Task: estimate the r²SCAN with HSE06 band edges result for a manganese substitutional on aluminum in corundum (aluminum oxide) (remark: a further charge may be stable; this method missed its lab check).
Answer: highest stable charge 1 e and lowest stable charge -1 e

Q: What does r²SCAN+rVV10//rev-vdW-DF2 give for NiAl(100)-Al surface carrying an atomic H adlayer (cell cross-section 1.0 nm^2) (remark: not checked against measurements)?
A: The mean formation energy per adsorbate (14.1 per nm², against H2(g)) is -0.28 eV, the mean formation energy per adsorbate (16.1 per nm², against H2(g)) is -0.26 eV, the mean formation energy per adsorbate (20.1 per nm², against H2(g)) is -0.20 eV and the mean formation energy per adsorbate (23.1 per nm², against H2(g)) is -0.16 eV.

Q: What does r²SCAN-D4//ωB97X-D3(BJ) give for the gas-phase ion-pair formation e⁻ + Bi(OMe) → Bi⁺ + OCH3⁻ + e⁻ (remark: not checked against measurements; an atom's spin-orbit lowering may be too small)?
A: The thermochemical threshold energy at 0 K is 8.18 eV.

Q: What does r2SCAN give for a Ga atom (with a share of the trapped electrons; neighbours O at 1.84, 1.86 and 1.92 Å; nearest metal In at 2.59 Å; 2.91 Å from the defect) at an O vacancy holding one H (charge -1; as H on metal; the missing O was bonded to 3 Ga; nearest metals Ga at 1.8 Å, Ga at 2.0 Å, Ga at 2.3 Å, In at 2.8 Å and Ga at 2.9 Å) in amorphous In-Ga-Zn oxide (In:Ga:Zn = 1:4:1) (remark: not checked against measurements; a learned potential made the glass; metals trap two of the electrons, and in HSE06 such forms are almost never as stable as charge +1; includes a lasting rearrangement of the glass; without the cell's charged background, about 0.2 eV higher per unit of positive charge; with the core hole its sign may differ)?
A: The initial-state Ga 1s binding-energy shift (relative to its element's mean in the defect-free film) is 0.14 eV and the initial-state Ga 1s binding-energy shift (relative to the same atom without the defect) is -0.09 eV.

Q: What does HSE06 give for a thallium substitutional in diamond cubic silicon (space group Fd-3m, cubic) (charge 0, spin 1/2, about C3v symmetry, nucleus: Si with 4 Si at 2.33 to 2.36 Å, 2.33 Å from the atom with the most spin, mean of 3 alike) (remark: probably depends on the cell's size; the isotropic part lacks core polarization)?
A: The principal ²⁹Si hyperfine value (smallest in size) is -0.61 MHz, the principal ²⁹Si hyperfine value (middle in size) is 6.93 MHz and the principal ²⁹Si hyperfine value (largest in size) is 7.81 MHz.

Task: estimate the ωB97X-D3(BJ) result for gaseous Se(vinyl)⁻ (singlet, anion of: vinylselenium).
Answer: Se-C distance (center to ligand) 1.885 Å

Task: estimate the r2SCAN result for polar o-HfO2 with 9.38% of the cations replaced by Ti (0 GPa, one Hf29Ti3O64 quasirandom supercell, spatially uniform +P to −P switching, cross-plane oxygen motion through Pbcm) (remark: not checked against measurements).
Answer: switching barrier 161.2 meV per formula unit, energy of the reversed state relative to the start, with the dopants left in place 0.2 meV per formula unit and spontaneous polarization (half the charge switched along c) 73.8 μC/cm²

Q: What does transition-state theory on rev-vdW-DF2//r²SCAN+rVV10 give for the reaction Ru(tmm)(CO)3 → Ru(tmm)(CO)2* + CO* (Ru(tmm)(CO)3 = tricarbonyl(trimethylenemethane)ruthenium) at a full inhibitor layer of butylamine (bound by BuNH2 → C4H10N* + ½ H2; 2.5 per nm²), less one molecule per cell, on clean Ru(0001) (1.57 nm² surface unit cell, gas-phase pressure of 10 Pa) (remark: not checked against measurements; with estimated vibrations)?
A: The Arrhenius activation energy of the reaction from the adsorbed state (250 °C) is 0.17 eV, the log10 of the rate constant of the reaction from the adsorbed state in s⁻¹ (250 °C) is 11.5, the log10 of the reverse rate constant in s⁻¹ (250 °C) is 9.8 and the log10 of the forward rate per site in s⁻¹, ignoring the reverse reaction (250 °C) is 4.2.